formula, system, theory, remark, result
NEt3 adsorbed on amorphous HfO2 with 6.7 OH per nm², "coverage 0.84 per nm², intact", HSE06-D3//r2SCAN+rVV10, "not checked against measurements; one small patch, and a learned potential made the glass", "electronic adsorption energy ΔE_ads, exothermic negative -1.19 eV"
a-In–Ga–Zn–O with cation ratio In:Ga:Zn = 1:1:2, "Ga atom (bonded to 4 O; 3.64 Å from the defect) at interstitial H (charge +1; as a hydroxyl; nearest metals In at 2.5 Å, Zn at 2.5 Å, In at 2.7 Å, In at 2.7 Å and Zn at 2.7 Å)", HSE06 on r2SCAN geometries, such values missed their lab check; a learned potential made the glass, ⁷¹Ga quadrupole coupling constant (C_Q) 18.6 MHz
bare β-Si3N4(0001), "surface Si atom (bonded to H and 3 N; 0.2 Å below the adsorbate-free surface's top heavy atom) beside reacted EtSH (split into C2H5S (on N and Si) and H (on Si)), coverage 0.67 per nm²", HSE06 ΔSCF on r2SCAN+rVV10 geometries, "its lab check passed, but had no case like this; the surface is metastable, as it has a lower form; other products may be lower", "Si 2p3/2 core ionization energy (relative to the vacuum level of the surface with no adsorbate, calibrated using one experimental peak) 107.34 eV; ΔE_B(Si 2p3/2) relative to the substrate line 0.53 eV"
Sn(iPr)(NMe2)3 adsorbed on α-cristobalite SiO2(101) with 4.9 single silanols per nm², "coverage 0.61 per nm², reacted: SnC9H27N3 (with H2 from the surface, on O)", r2SCAN+rVV10, this method missed its lab check; other products may be lower, "energy of reactive adsorption from the gas phase, negative for exothermic adsorption -2.02 eV"
gas-phase formation of Al(SiCl3)(CH3)Cl and CH4 from Al(CH3)2Cl and SiHCl3 by silylation, -, ωB97X-D3(BJ), -, r_Al–Si (new bond in product 1) 2.43 Å; Mayer bond order (MBO) of the newly formed Al–Si bond in the first product 0.83; Al Hirshfeld charge (first product) 0.49 e; length of the newly formed H–C bond in the second product 1.10 Å; Mayer bond order between the newly bonded H and C atoms in the second product 1.00
F on O's site in amorphous InGaZnO4, "mean over 3 sites with 3 In + 1 Zn around the defect's anion, Fermi level at the conduction band minimum, against ½F2 and ½O2", HSE06, a learned potential made the glass; not checked against measurements; some sites trap no further electrons, defect formation energy E^f[X^q] for q = +1 -0.51 eV
the gas-phase dissociation HNEtMe → C2H5 + NHMe, parent molecule: ethylmethylamine, B2GP-PLYP-D3(BJ)//ωB97X-D3(BJ), not checked against measurements, energy required to break the bond at T = 0 K 3.35 eV
bare Mo(110) surface, "Mo(CO)6 adsorbed on a full inhibitor layer of methanethiol (bound by MeSH → CH3S* + ½ H2; 7.8 per nm²), less one molecule per cell,, 1.54 nm² cell", r2SCAN+rVV10, -, minimum C(molecule)–H(inhibitor) distance 2.62 Å; h(Mo) of the precursor above the uppermost heavy atom of the unperturbed layer 3.0 Å; adsorbate net charge from Bader analysis -0.14 e